Experimentally, the interface of Ge with Si has a conduction band offset of 0.16 eV (Si's edge is the higher, average over several interfaces, amorphous or crystalline overlayers, photoemission). the Si(100) (Fd-3m)/Ge(100) (Fd-3m) interface, fit 2 was studied in r²SCAN+rVV10 (remark: this method missed its lab check), where its conduction offset (film less substrate) equals -0.36 eV.

the CdSe(100) (F-43m)/GaSb(100) (F-43m) interface, fit 2 was studied in HSE06 (remark: this method missed its lab check), where its conduction offset (film less substrate) equals -0.48 eV.

Experimentally, the interface of CdS with CuInSe2 has a conduction band offset of 0.31 eV (in size, (001) face, CdS on decapped CuInSe2(001), photoemission). Within r²SCAN+rVV10 with HSE06 band edges, F-43m CdS(110) on I-42d CuInSe2(110) (remark: this method missed its lab check) is found to have a conduction offset (film less substrate) of 0.25 eV.

the BP(110) (F-43m)/GaN(110) (F-43m) interface was studied in r²SCAN+rVV10 with HSE06 band edges (remark: this method missed its lab check), where its conduction offset (film less substrate) equals 0.96 eV.

Within HSE06, the CuGaSe<sub>2</sub>(110) (I-42d)/Ge(110) (Fd-3m) interface (remark: this method missed its lab check) is found to have a conduction offset (film less substrate) of -0.18 eV.

Experiment gives the interface of InP with GaAs a conduction band offset of 0.43 eV (in size). the InP(110) (F-43m)/GaAs(110) (F-43m) interface was studied in r²SCAN+rVV10 (remark: this method missed its lab check), where its conduction offset (film less substrate) equals -0.17 eV.

I-42d CuAlSe2(110) on F-43m ZnS(110) was studied in HSE06 (remark: this method missed its lab check), where its conduction offset (film less substrate) equals 0.06 eV.

Within HSE06, F-43m ZnTe(110) on F-43m CdS(110) (remark: this method missed its lab check) is found to have a conduction offset (film less substrate) of 1.29 eV.

the CdTe(100) (F-43m)/InSb(100) (F-43m) interface, fit 2 was studied in r²SCAN+rVV10 with dielectric-dependent hybrid r²SCAN band edges (remark: this method missed its lab check), where its conduction offset (film less substrate) equals 0.93 eV.

Within r²SCAN+rVV10, F-43m InAs(110) on I-42d CuAlTe2(110) (remark: this method missed its lab check) is found to have a conduction offset (film less substrate) of -1.81 eV.

Within r²SCAN+rVV10 with HSE06 band edges, the ZnO(11-20) (P6<sub>3</sub>mc)/GaP(100) (F-43m) interface (remark: this method missed its lab check) is found to have a conduction offset (film less substrate) of -1.15 eV.

Within HSE06, the InAs(100) (F-43m)/ZnTe(100) (F-43m) interface, fit 2 (remark: this method missed its lab check) is found to have a conduction offset (film less substrate) of -1.93 eV.